DFT results

Task: estimate the r2SCAN+rVV10 result for wurtzite AlN with In on 33.3% of the cation sites ((0001) film at -1% biaxial strain, one quasi-random Al32In16N48 cell).
Answer: average Born effective charge of Al perpendicular to the c axis 2.57 e, mean Z*_33 of Al (3 ∥ c) 2.70 e, average Born effective charge of In perpendicular to the c axis 2.69 e, mean Z*_33 of In (3 ∥ c) 2.87 e, average Born effective charge of N perpendicular to the c axis -2.61 e and mean Z*_33 of N (3 ∥ c) -2.76 e

Q: What does r2SCAN+rVV10 give for wurtzite-type AlN with calcium substituted on 16.7% and titanium on 16.7% of the cation sites ((0001) film at -3% biaxial strain, one quasi-random Al32Ca8Ti8N48 cell)?
A: The average Born effective charge of Al perpendicular to the c axis is 2.65 e, the mean Z*_33 of Al (3 ∥ c) is 2.76 e, the average Born effective charge of Ca perpendicular to the c axis is 2.26 e, the mean Z*_33 of Ca (3 ∥ c) is 2.28 e, the average Born effective charge of Ti perpendicular to the c axis is 3.42 e and the mean Z*_33 of Ti (3 ∥ c) is 3.54 e.

Q: What does r2SCAN+rVV10 give for Al/Nb co-substituted Pca2₁ ZrO2 (Al on 12.5% of cation sites, Nb on 12.5% of cation sites) (stress-free, one quasi-random Zr24Al4Nb4O64 cell)?
A: The Born effective charge Z* of Al (average) is 3.41 e, the Born effective charge Z* of Zr (average) is 5.37 e, the Born effective charge Z* of Nb (average) is 6.16 e and the Born effective charge Z* of O (average) is -2.61 e.

Q: What does r2SCAN+rVV10 give for monoclinic P21/c Hf0.5Zr0.5O2 with 12.5% cation-site Al doping and 3.12% of O sites vacant for charge compensation (clamped to the polar phase's (001) plane at 0% biaxial strain, in its own lowest orientation, one quasi-random Hf14Zr14Al4O62 cell)?
A: The Born effective charge Z* of Al (average) is 3.40 e, the Born effective charge Z* of Hf (average) is 5.07 e, the Born effective charge Z* of Zr (average) is 5.12 e and the Born effective charge Z* of O (average) is -2.52 e.